With r2SCAN, we obtain for C at the coincidence boundary between Ir (111) and TiN (001) (interfacial solute density of one atom per 1.02 nm², 16:11 surface cells in coincidence at 4.3°, TiN side strained by 3.6% and 0.3%) (remark: this method missed its lab check; an idealized interface, with no sites tried inside the TiN) a Rice-Wang change in the work of separation per solute atom (negative if embrittling) (solute on the TiN fracture surface) of 1.84 eV and a change in the work of separation per area (solute on the TiN fracture surface) of 0.29 J/m².